Simulation summary

Rh(CH3)(CO)2(ads) → Rh(CO)2(ads) + CH3(ads) on Rh(100) | harmonic transition-state theory on RPBE//rev-vdW-DF2 | log10 of the forward rate coefficient in s⁻¹ at 200 °C: 12.3 | log10 of the forward rate coefficient in s⁻¹ at 300 °C: 12.4 | log10 of the forward rate coefficient in s⁻¹ at 400 °C: 12.5 | log10(k_rev/s⁻¹) at 300 °C, per site at unit coverages: 9.9
H elimination from adsorbed SiHCl3 to adsorbed SiCl3 on Si-terminated CoSi2(111) carrying 4.0 Cp/nm², lateral cell area: 1.49 nm² | harmonic transition-state theory on optB88-vdW//rev-vdW-DF2 (remark: the same calculation in rev-vdW-DF2 missed its lab check on clean surfaces' barriers; the layer has a lower arrangement that the search missed; the barrier may be too low, as DFT didn't follow the whole path; may be too fast, as any rise to the separated fragments isn't counted) | log10 of the forward rate coefficient in s⁻¹ at 200 °C: -2.2 | log10 of the forward rate coefficient in s⁻¹ at 300 °C: 0.4 | log10 of the forward rate coefficient in s⁻¹ at 400 °C: 2.3 | log₁₀ of the reaction probability per gas-surface collision at 300 °C, without blocking by the layer: -10.7
loss of one O atom from adsorbed HCOOH to the Mo(110) surface, leaving CHOH* and O*, at a CH2CHCHCH2 precoverage of 1.8 per nm², lateral cell area: 1.12 nm² | harmonic transition-state theory on RPBE//rev-vdW-DF2 (remark: the layer has a lower arrangement that the search missed; the barrier may be too high, as the path starts above the reactants' lowest state) | log10 of the forward rate coefficient in s⁻¹ at 200 °C: 10.8 | log10 of the forward rate coefficient in s⁻¹ at 300 °C: 11.3 | log10 of the forward rate coefficient in s⁻¹ at 400 °C: 11.6 | log10(k_rev/s⁻¹) at 300 °C, per site at unit coverages: -1.7
reaction Ti(CH3CH(CH3)O)4* → Ti(CH3CH(CH3)O)3* + CH3CH(CH3)O* on Si-terminated C54-TiSi2(111) precovered with 2.8 CH3CH(CH3)O per nm², lateral cell area: 1.82 nm² | harmonic transition-state theory on r²SCAN+rVV10//rev-vdW-DF2 (remark: the same calculation in rev-vdW-DF2 missed its lab check on clean surfaces' barriers; the surface itself rearranges; the search may have missed a lower arrangement of the layer; may be too fast, as any rise to the separated fragments isn't counted) | log10 of the forward rate coefficient in s⁻¹ at 200 °C: -4.1 | log10 of the forward rate coefficient in s⁻¹ at 300 °C: -1.8 | log10 of the forward rate coefficient in s⁻¹ at 400 °C: -0.1 | log₁₀ of the reaction probability per gas-surface collision at 300 °C, without blocking by the layer: -12.5
the reaction N2O* → NO* + N* on Ir(111) precovered with 2.5 Me-amd per nm², 1.61 nm² cell, Me-amd: N,N'-dimethylacetamidinate | harmonic transition-state theory on r²SCAN+rVV10//rev-vdW-DF2 (remark: the same calculation in rev-vdW-DF2 missed its lab check on clean surfaces' barriers; the barrier may be too high, as the path starts above the reactants' lowest state) | log10 of the forward rate coefficient in s⁻¹ at 200 °C: 5.8 | log10 of the forward rate coefficient in s⁻¹ at 300 °C: 7.0 | log10 of the forward rate coefficient in s⁻¹ at 400 °C: 7.9 | log10(k_rev/s⁻¹) at 300 °C, per site at unit coverages: -3.0 | log₁₀ of the reaction probability per gas-surface collision at 300 °C, without blocking by the layer: 0.0
loss of one H atom from adsorbed CH3CH2OH to the Ru(0001) surface, leaving CH3CHOH* and H*, at a CH3 precoverage of 5.9 per nm², lateral cell area: 1.02 nm² | harmonic transition-state theory on rev-vdW-DF2 (remark: this method missed its lab check on clean surfaces' barriers) | log10 of the forward rate coefficient in s⁻¹ at 200 °C: 4.7 | log10 of the forward rate coefficient in s⁻¹ at 300 °C: 6.0 | log10 of the forward rate coefficient in s⁻¹ at 400 °C: 6.9 | log10(k_rev/s⁻¹) at 300 °C, per site at unit coverages: 6.0 | log₁₀ of the reaction probability per gas-surface collision at 300 °C, without blocking by the layer: -6.9
N2(ads) → 2 N(ads) on Pt(111) | harmonic transition-state theory on r²SCAN+rVV10//rev-vdW-DF2 (remark: the same calculation in rev-vdW-DF2 missed its lab check on barriers) | log10 of the forward rate coefficient in s⁻¹ at 200 °C: -21.0 | log10 of the forward rate coefficient in s⁻¹ at 300 °C: -15.3 | log10 of the forward rate coefficient in s⁻¹ at 400 °C: -11.3 | log10(k_rev/s⁻¹) at 300 °C, per site at unit coverages: -10.6 | log10 of the reaction probability per gas-surface collision at 300 °C: -26.9
CH2N–H bond-breaking step CH2NH* → CH2N* + H* on Al-terminated D023-ZrAl3(110) | harmonic transition-state theory on optB88-vdW//rev-vdW-DF2 (remark: the same calculation in rev-vdW-DF2 missed its lab check on barriers) | log10 of the forward rate coefficient in s⁻¹ at 200 °C: 3.2 | log10 of the forward rate coefficient in s⁻¹ at 300 °C: 5.0 | log10 of the forward rate coefficient in s⁻¹ at 400 °C: 6.2 | log10(k_rev/s⁻¹) at 300 °C, per site at unit coverages: -0.6 | log10 of the reaction probability per gas-surface collision at 300 °C: 0.0